## ordered YSi₀.₅Ge₁.₅ in C222₁
rev-vdW-DF2 results
remark: doubtful: it includes the strain energy of another functional's geometry
excess enthalpy over a mechanical mixture of I41/amd YSi₂ and I41/amd YGe₂: 17.43 meV per atom